PBE0-D3(BJ)//ωB97X-D3(BJ) gives gas-phase negative ion formation via e⁻ + CoCl2(PH3) → CoCl(PH3) + Cl⁻ (remark: not checked against measurements) a thermochemical threshold at 0 K of -0.07 eV. DFT-PBEsol predicts that wurtzite GaN with Sc on 25% of the cation sites, with the dopants filling adjacent basal planes in turn (stress-free, Ga36Sc12N48 cell) (remark: the same calculation in r2SCAN+rVV10 missed its lab check) has a high-frequency dielectric constant perpendicular to the c axis of 6.31 and an ε∞ (E ∥ c) of 6.25. B2GP-PLYP-D3(BJ)//ωB97X-D3(BJ) gives the gas-phase ion-pair formation e⁻ + AlH(nBu) → AlH⁻ + nBu⁺ (rearranged) + e⁻ (remark: not checked against measurements) a thermochemical threshold at 0 K of 8.70 eV. PBE0-D3(BJ)//ωB97X-D3(BJ) predicts that the gas-phase DEA reaction HfCl2Br + e⁻ → HfCl2⁻ + Br (remark: not checked against measurements) has a thermochemical threshold at 0 K of 3.29 eV. harmonic transition-state theory on RPBE//rev-vdW-DF2 predicts that the reaction H2* + Cl* → HCl* + H* on Mo/Si-terminated tetragonal MoSi2(110) has a base-10 logarithm of the per-site forward rate constant in s⁻¹ at 200 °C and unit coverages of -1.4, a base-10 logarithm of the per-site forward rate constant in s⁻¹ at 300 °C and unit coverages of 1.0, a base-10 logarithm of the per-site forward rate constant in s⁻¹ at 400 °C and unit coverages of 2.6 and a log10 of the backward rate constant in site⁻¹ s⁻¹ at 300 °C and unit coverages of 11.5. DFT (r2SCAN) gives an O vacancy near the amorphous-Al2O3/bixbyite-In2O3(001) interface (d = 1.9 Å from interface 2 into a-Al2O3, local coordination 3 × Al) (remark: one site in one model; shallow levels aren't counted; a lower structure may be missing) a charge state q of lowest formation energy for E_F from VBM to CBM of bixbyite In2O3 of 2 e. ωB97M(2)//PBE0-D3(BJ) gives the gas-phase reaction AsH2(tBu) → AsH + isobutane (remark: not checked against measurements; the products need a change of spin) a single-step barrier height in enthalpy at 298 K of 203.3 kJ mol⁻¹. r2SCAN+rVV10 predicts that the surface obtained from bare monoclinic ZrO2(-111) by removing 10.5 O per nm² and filling the vacated sites with S (cell area 1.33 nm²) (remark: a rebuilt layer, which a real surface needn't reach) has a mean Bader charge of lifted surface Zr bonded to 5 S from the added atoms, before modification of 2.65 e and a mean net Bader charge after modification, lifted surface Zr atoms bonded to 5 added S atoms of 2.13 e. HISS + transition-state theory with r2SCAN prefactors predicts that an O vacancy holding two H in amorphous Ga-Zn oxide (Ga:Zn = 2:1) (avg. over sites) (remark: a learned potential made the glass; not checked against measurements) has a log10 of the lowest-barrier hop rate per second, two H on metals → H2, charge 0, 100 °C of -7.5, a log10 of the lowest-barrier hop rate per second, two H on metals → H2, charge 0, 250 °C of -1.6 and a log10 of the lowest-barrier hop rate per second, two H on metals → H2, charge 0, 400 °C of 1.7. RPBE//r2SCAN+rVV10 gives the etch step CH3F(g) → CH3 (on 1 O) + F (on 2 In) (CH3F breaking its C-F bond) on clean (111) face of In2O3 in the bixbyite structure (in-plane cell area of 1.78 nm²) (remark: not checked against measurements) an intrinsic activation barrier (referenced to the adsorbed reactants) of 1.69 eV, a ΔE‡ measured from the separated reactants of 1.52 eV and an energy barrier for the reverse reaction of 2.85 eV. r2SCAN+rVV10//rev-vdW-DF2 predicts that the reaction RhCl(PF3)* → Rh(PF3)* + Cl* on Rh(111) (remark: the same calculation in rev-vdW-DF2 missed its lab check; the slab's lower magnetic state isn't used) has a transition-state energy relative to the adsorbed reactant of 0.40 eV. scalar-relativistic CCSD(T) predicts that an isolated pair of neutral Sr and Te atoms (lowest electronic state found, head-on collision, by centre-of-mass energy) (remark: not checked against measurements) has a distance of closest approach at 1 eV of 2.213 Å, a distance of closest approach at 3 eV of 2.104 Å, a distance of closest approach at 10 eV of 1.881 Å, a distance of closest approach at 30 eV of 1.586 Å, a distance of closest approach at 100 eV of 1.250 Å and a distance of closest approach at 300 eV of 0.957 Å. r2SCAN + SOC + Boltzmann transport with a constant relaxation time gives SrPd2Ge2 (I4/mmm, No. 139) (r2SCAN-optimized geometry) (remark: the same calculation in r2SCAN missed its lab check on Hall coefficients for a constant mean free path) an ordinary R_H (B ∥ a, B → 0, 295 K) of 1.77 ×10⁻¹⁰ m³/C, a 295 K low-field ordinary Hall coefficient (B along c, electrons negative, holes positive) of -0.094 ×10⁻¹⁰ m³/C and an ordinary R_H at 295 K (low-field limit, directional average, negative if electron-like) of 1.15 ×10⁻¹⁰ m³/C. HSE06-D3(BJ)//r2SCAN+rVV10 gives the reaction SiH4(g) → SiH3* + H* (dissociative adsorption) at the two atoms of one dimer (bare Si and bare Si) on clean Si(001)-2×1, with one Ga atom in the nearest like top site that isn't bonded to the site (2.36 nm² cell) (remark: not checked against measurements) an adsorption energy of the reactant before it reacts (negative values mean binding) of -0.57 eV and an energy of the product relative to the separated reactants of -2.35 eV. ωB97M-V/SMD//B3LYP-D4 gives the second intermediate in the aqueous cleavage of the Si-Ge bond of Si(GeH3)2(OH)-GeH3 (a cluster model of SiGe) by water (3 further explicit waters, in pure water, associative path; at this point: adduct) a bond order (Wiberg) of the Si–Ge linkage to the departing fragment of 0.77, an IAO atomic charge at the Si centre of 0.84 e and a leaving Ge atom charge (IAO) of 0.02 e. PBE0-D3(BJ) predicts that the gas-phase reaction ZnMe(vinyl) → ZnMe + vinyl has a Zn-C bond length to the leaving ligand in the reactant of 1.915 Å, a total Wiberg-Mayer bond order to the leaving ligand of 0.52, a relaxed force constant of the cleaved bond, before cleavage of 241 N/m, a total Bader charge of the departing ligand in the reactant complex of -0.44 e and an unrelaxed electronic dissociation energy of 366 kJ mol⁻¹. optB88-vdW//rev-vdW-DF2 predicts that Ru(acac)2(CO)2 adsorbed on Ru(0001) precovered with 1.3 acac per nm² (1.59 nm² cell, acac: acetylacetonate) (remark: the same calculation in rev-vdW-DF2 missed its lab check on clean surfaces) has an adsorption energy (negative values indicate binding) of -2.96 eV and a change in adsorption energy relative to the clean surface (positive = weaker binding) of -0.20 eV. r2SCAN-D4//ωB97X-D3(BJ) gives the gas-phase ion-pair formation e⁻ + SiHEt3 → SiHEt2⁺ + C2H5⁻ + e⁻ (remark: not checked against measurements) a thermochemical threshold at 0 K of 10.38 eV. hybrid DFT (HSE06) predicts that the H interstitial (H_{i}) in polar orthorhombic hafnium oxide (Pca2_1, No. 29) (charge 0, spin 1/2, about C1 symmetry, nucleus: Hf with 7 O at 2.08 to 2.25 Å and 1 H at 2.54 Å, 2.54 Å from the atom with the most spin) (remark: hardly checked against measurements for such a metal; this charge is never the stable one; the electron may be partly the host's own; the orbital term is left out, and may be large; the isotropic part lacks core polarization) has an isotropic hyperfine coupling constant of ¹⁷⁷Hf of 11.6 MHz and a ¹⁷⁷Hf anisotropic hyperfine parameter b (A∥ = a + 2b) of 9.59 MHz. RPBE//r2SCAN+rVV10 predicts that the etch step (*O)2SiF2 + HF(g) + HF(g) → (*O)SiF3 + *OH + HF(g) (HF breaking the Si-O back bond, with a second HF as the proton's relay) on OH-terminated a-SiO2, 4.1 OH/nm² (site with one Si atom initially bonded to two F (1.58, 1.58 Å) and two O (1.59, 1.61 Å), 1.45 nm² surface cell) (remark: not checked against measurements; one patch of a glass that a learned potential made; one site of one small amorphous model; the reference surface relaxed to a lower form; the surface is metastable, as it has a lower form) has a joint adsorption energy of both molecules prior to reaction, with negative values for bound states of -0.63 eV, a ΔE (separated reactants → separated products) of -0.07 eV, a minimum ΔE_rxn over the sites sampled (separated reactants → separated products) of -0.58 eV and a reaction energy from the separated reactants to the adsorbed products, before desorption of -0.42 eV. rev-vdW-DF2 predicts that Si/Ti-terminated Ti5Si3(0001) with adsorbed SiH2I (remark: the program warned about an electronic state) has a net charge of the adsorbed species by Bader analysis of -0.77 e, a ΔΦ upon adsorption (1 adsorbate per 1.44 nm²) of -0.04 eV and an upper end of the adsorbate's harmonic vibrational spectrum of 1829 cm-1. transition-state theory on optB88-vdW//r2SCAN+rVV10 predicts that the reaction Mo(CO)6 → Mo(CO)5* + CO* at a full inhibitor layer of pyrrole (bound by pyrrole → C4H4N* + ½ H2; 4.6 per nm²) on clean (110) surface of molybdenum (1.54 nm² surface unit cell, gas-phase pressure of 10 Pa) (remark: not checked against measurements; a structure isn't fully relaxed; from a constrained structure, not a true saddle; the final products' energy is unknown; with estimated vibrations) has a log10 of the net turnover frequency in s⁻¹ at 150 °C, neglecting competing reactions of -41.8, a log10 of the net turnover frequency in s⁻¹ at 250 °C, neglecting competing reactions of -34.5 and a log10 of the net turnover frequency in s⁻¹ at 350 °C, neglecting competing reactions of -29.5. r2SCAN-D4/SMD//B3LYP-D4 gives the aqueous cleavage of the Si-N bond of Si(NH2)3-N(CH3)2 (a cluster model of SiCN) by H3PO4 (3 further explicit waters, etchant at 1 mol/L, associative path) (remark: this method missed its lab check) a ΔG(separated reactants → reactant complex) at 25 °C of -48.2 kJ mol⁻¹, a ΔG_TS1 referenced to the separate reactants (Si–O bond making and H transfer, T = 25 °C) of -12.4 kJ mol⁻¹, a ΔG(separated reactants → intermediate adduct) at 25 °C of -102.8 kJ mol⁻¹, a ΔG of TS2 vs. separated reactants (Si–N cleavage, 25 °C) of -54.7 kJ mol⁻¹ and a free energy of the product complex with respect to the isolated reactants at 25 °C of -118.4 kJ mol⁻¹. r2SCAN-D4//ωB97X-D3(BJ) predicts that the gas-phase reaction e + SbOBr3 → SbOBr2 + Br⁺ + 2e (remark: not checked against measurements) has a thermochemical threshold at 0 K of 13.99 eV.